DFT results

According to HSE06 ΔSCF on r²SCAN geometries, an O vacancy defect (VO) in cubic Sc2O3 (Ia-3) (charge 0, atom: Sc with 5 O at 2.07 to 2.15 Å, 2.2 Å from the defect) (remark: such values missed their lab check, which had only other elements) has a Sc 2p XPS chemical shift vs. the equivalent site in the defect-free crystal of -1.55 eV and a Sc 2p core-level shift with respect to the site-averaged pristine bulk value of -1.58 eV.